{"compound": "gaseous Hf(GeH3)(NMe2)3", "system": "name: tris(dimethylamido)(germyl)hafnium", "method": "r2SCAN-D4//ωB97X-D3(BJ)", "remark": "not checked against measurements; the ion is at best metastable", "vertical detachment energy of the anion [eV]": 0.64}